First-principles data

H8TiN2F6 (P-3m1), at 3 GPa / HSE06+D3 / calculated lowest direct bandgap: 7.239 eV / optical transition energy (median): 15.02 eV